Calculated properties

According to DFT-LDA, trigonal NbBrCl (P3m1) has an elastic stiffness c13 of 17.56 GPa, an elastic stiffness c33 of 47.54 GPa, an elastic stiffness c44 of 4.01 GPa and a ν$_{VRH}$ of 0.351.

According to r2SCAN meta-GGA, cubic ScNi$_{4}$Ga (F$\bar{4}$3m) has a D(E) averaged from about 0.2 eV below to about 0.2 eV above E$_{F}$ of 0.705 states/eV per atom, a direction-averaged ω$_{p}$ of 3.653 eV and a ρ$_{0λ}$ averaged over transport directions of 11.16 10⁻¹⁶ Ω m².

According to PET-MAD-S 1.6 (machine-learned potential), orthorhombic Rb$_{3}$CuI$_{2}$ (Immm) has a bulk modulus of 9 GPa.

At the HSE06 hybrid DFT level, tetragonal Pd$_{2}$InGa (P4/mmm) shows an elastic stiffness c13 of 117.1 GPa, an elastic stiffness c33 of 173.3 GPa, an elastic stiffness c44 of 52.15 GPa, a ν$_{VRH}$ of 0.369, a longitudinal wave velocity of the polycrystalline aggregate of 4.285 km/s and a speed of sound (shear waves, polycrystal) of 1.954 km/s.